DFT results

[r²SCAN with a full core hole] a-InGaZnO4 obtained at a quenching rate of 3 K ps⁻¹, O atom (neighbours Ga at 1.85 Å (which has 4 O), In at 2.09 Å (6 O), In at 2.20 Å (6 O)), quenched structure 4, no defects, broadening of 1 eV, energy axis shifted so the ZnO peak matches experiment (remark: not checked against measurements; a learned potential made the glass): O K-edge σ_abs at peak 1 of 4 = 1.02 Mb, oxygen K-edge photoabsorption cross section at peak 2 of 4 = 0.81 Mb, O K-edge XANES peak cross-section (peak 3 of 4) = 0.60 Mb, oxygen K-edge X-ray absorption cross section at peak 4 of 4 = 0.43 Mb